{"compound": "rubidium lanthanum palladium oxide (RbLaPdO₃)", "space_group": "No. 12", "method": "DFT (r2SCAN)", "E_f [eV atom⁻¹]": -2.17}